DFT results

r2SCAN predicts that CeCoAl4Si2 (space group No. 123) (remark: the magnetic order is undecided) has a net magnetization of 0.0 Bohr magnetons per atom.
r2SCAN gives SrBi2O6 (space group No. 162) a net magnetization of 0.0 Bohr magnetons per atom.
r2SCAN predicts that SrGa2O4 (space group No. 14) has a net magnetization of 0.0 Bohr magnetons per atom.
r2SCAN+rVV10 predicts that In3AsSe6 (space group P-1) has a net magnetization of 0.0 Bohr magnetons per atom.
r2SCAN gives Zr3S (space group No. 63) a net magnetization of 0.0 Bohr magnetons per atom.
r2SCAN gives NaAu4Ga2 (space group No. 14) a net magnetization of 0.0 Bohr magnetons per atom.
r2SCAN predicts that ordered Mg0.5Hg0.25Zn0.25Se (space group No. 121) has a net magnetization of 0.0 Bohr magnetons per atom.
r2SCAN predicts that Ni5Al2Ge (space group No. 65) has a net magnetization of 0.0 Bohr magnetons per atom.
HSE06 predicts that Cu2MgSiSeS3 (space group Cm) has a net magnetization of 0.0 Bohr magnetons per atom.
r2SCAN predicts that Ba4UN4 (space group No. 12) (remark: the magnetic order is undecided) has a net magnetization of 0.0 Bohr magnetons per atom.
optB86b-vdW predicts that ZnSnSbP (space group No. 9) has a net magnetization of 0.0 Bohr magnetons per atom.
HSE06 gives CuAu-ordered AgInSe2 a net magnetization of 0.0 Bohr magnetons per atom.